| Formula | Space group | System | Theory | Remark | Result |
|---|---|---|---|---|---|
| Cu2ZnGeTe4 | I-4 | Sn substituting for Cu (site 1 of 2), 1 in 10 | r²SCAN+SOC | - | calculated E_LUMO − E_HOMO 0.000 eV |
| In2Al4N3P3 | P3m1, No. 156 | neutral Al vacancy (V_Al) (site 3 of 4), calculated in a cell of 48 atoms | DFT-HSE06 | - | calculated E_LUMO − E_HOMO 0.000 eV |
| ScInN2 | R3m, No. 160 | Sb substitutional on N (Sb_N) (site 1 of 8), 1 out of 24 | AM05 | - | calculated E_LUMO − E_HOMO 0.145 eV |
| InSiTe3 | P-31m | Al substituting for Te, 1 in 18 | DFT (LDA) | - | calculated E_LUMO − E_HOMO 0.000 eV |
| RbGaBiH | P3m1, No. 156 | neutral Bi vacancy (V_Bi), calculated in a cell of 36 atoms | DFT-r2SCAN | - | calculated E_LUMO − E_HOMO 0.000 eV |
| In5AsSb4 | Cm, No. 8 | neutral Sb vacancy (V_Sb) (site 2 of 2), calculated in a cell of 30 atoms | DFT (LDA) | - | calculated E_LUMO − E_HOMO 0.000 eV |
| HfSn3S6Se2 | Pm, No. 6 | - | rev-vdW-DF2 | - | calculated E_LUMO − E_HOMO 0.000 eV |
| Zn3In2Se6 | P3m1, No. 156 | neutral Cu interstitial (Cu_i), calculated in a cell of 33 atoms | rev-vdW-DF2 | doubtful: the moment doesn't fit the electron count, so bands are partly filled on this k-mesh | calculated E_LUMO − E_HOMO 0.000 eV |
| NaCuZr2F11 | P-1, No. 2 | neutral F vacancy (V_F) (site 5 of 6), calculated in a cell of 30 atoms | DFT-HSE06 | - | calculated E_LUMO − E_HOMO 0.092 eV; net spin magnetic moment per cell 1 Bohr magnetons; maximum local spin moment 0.472 Bohr magnetons |
| 24R-SiC | R3m | Pd substituting for Si (site 6 of 8), 12.5% Pd | HSE12 | - | calculated E_LUMO − E_HOMO 0.000 eV; maximum local spin moment 0.024 Bohr magnetons |
| Hg2Zn2SeTe3 | Pm | - | DFT-HSE06 | - | calculated E_LUMO − E_HOMO 0.460 eV |
| Rb6HgS4 | P63mc, No. 186 | P substitutional on S (P_S) (8-fold site), 1 out of 16 | DD-RSH-CAM | - | calculated E_LUMO − E_HOMO 2.501 eV; net spin magnetic moment per cell 1 Bohr magnetons; maximum local spin moment 0.342 Bohr magnetons |